{"formula": "scheelite-type SrZnF₄", "case": "(101) surface", "xc": "r2SCAN", "surface energy [J/m^2]": 0.6}
{"formula": "Ag2BiO3", "sg": "Pnn2", "xc": "AMSET without the carriers' screening of phonons (r²SCAN's bands fitted to HSE06's, with spin-orbit coupling)", "Fröhlich scattering fraction for electrons in the impurity-free crystal at 900 K [%]": 73, "AMSET n-type PF_best/PF_worst at 900 K and the optimal doping for the best axis": 1.7, "AMSET power factor at 900 K and optimal electron doping along the most favourable axis [μW/(cm K²)]": 1.7, "n-type electrical conductivity from AMSET at a carrier density of 10¹⁹ cm⁻³ and T = 900 K [S/cm]": 1, "AMSET-calculated mobility at 900 K for an electron concentration of 10¹⁹ cm⁻³ [cm²/Vs]": 0.0}
{"formula": "B2 Ba2 Ca1 O6", "sg": "R3̄m, No. 166", "xc": "r2SCAN", "total magnetic moment per atom [Bohr magnetons per atom]": 0.0}
{"formula": "Bi1 Ca2 O6 V1", "sg": "Cmc2₁, No. 36", "xc": "r²SCAN+U", "total magnetic moment per atom [Bohr magnetons per atom]": 0.0}
{"formula": "Co1 O6 Pt3", "sg": "Cmmm, No. 65", "xc": "PBEsol+DMFT at 600 K with no U on the anions, paramagnetic, at long wavelengths", "long-wavelength refractive index from DMFT": 3.606}
{"formula": "Gd1 Ir1", "sg": "Cmcm, No. 63", "case": "(010) surface", "xc": "r2SCAN", "vacuum work function [eV]": 3.2}
{"formula": "kyanite (Al₂SiO₅)", "sg": "P1̄, No. 2", "xc": "r²SCAN+rVV10", "shear elastic modulus [GPa]": 136, "Young's modulus of elasticity [GPa]": 331, "observed": "shear modulus = 96.6 GPa (kyanite, 298 K); Al2SiO5 (sillimanite, Pnma): Young's modulus = 236 GPa (single crystal, isotropic average)"}
{"formula": "Co1 Ge1 Si1", "sg": "F4̄3m, No. 216", "xc": "r²SCAN, from the optical spectrum", "plasma frequency of the conduction electrons [eV]": 6.29}
{"formula": "Sc2 Se4 Zn1", "sg": "Fd3̄m, No. 227", "case": "temperature: 600, carriers: electrons, doping: 19", "xc": "r2SCAN", "AMSET n-type PF_best/PF_worst at 600 K and the optimal doping for the best axis": 1.0, "zT_max (n-type, 600 K, assumed κ_lat)": 0.18, "electron deformation potential [eV]": 1.3, "clamped-ion permittivity ε∞ used for AMSET transport calculations": 8.1}
{"formula": "alpha-MnMoO4-type chromium orthovanadate", "xc": "r²SCAN+U with the gap of HSE06, with independent particles", "thin-film extinction coefficient (k) at λ = 248 nm": 0.82, "thin-film refractive index (n) at λ = 248 nm": 2.76}
{"formula": "Ir8 Ta1", "sg": "I4/mmm, No. 139", "xc": "r2SCAN", "shear elastic modulus [GPa]": 218, "Young's modulus of elasticity [GPa]": 543}
{"formula": "Fe1 Mn1 O6 Y2", "sg": "P2₁/c, No. 14", "case": "temperature: 300", "xc": "Boltzmann equation in r²SCAN", "remark": "without scattering by spins", "average κL at 300 K (BTE, r2SCAN) [W/(m K)]": 5.38, "300 K lattice thermal conductivity (LTC) in the lowest-κ direction from r2SCAN Boltzmann transport calculations [W/(m K)]": 4.91, "max/min LTC anisotropy at 300 K (DFT-r2SCAN + BTE)": 1.15}
{"formula": "laitakarite (Bi₄Se₃)", "xc": "rev-vdW-DF2", "density [g/cm³]": 8.29, "decomposition energy (negative if stable) [meV per atom]": 1, "DOS at the Fermi level [per eV per atom]": 0.08}
{"formula": "Ga1 La1 Mn1 O5", "sg": "Pbam, No. 55", "case": "(021) surface", "xc": "r²SCAN+U", "surface energy [J/m^2]": 1.3}
{"formula": "As2 O12 S1 Zr2", "sg": "Pc, No. 7", "xc": "r²SCAN+rVV10", "compression modulus [GPa]": 33}
{"formula": "Sb3 Se1 Y4", "sg": "Cmmm, No. 65", "xc": "G0W0 from r²SCAN", "G0W0 electron lifetime at 2 eV [fs]": 6.4, "G0W0 electron inelastic mean free path at 2 eV [nm]": 2.9, "G0W0 electron inelastic mean free path at 5 eV [nm]": 1.1, "hot-hole lifetime at 2 eV (G0W0) [fs]": 13.2, "inelastic mean free path (IMFP) of 2 eV holes from G₀W₀ [nm]": 4.9}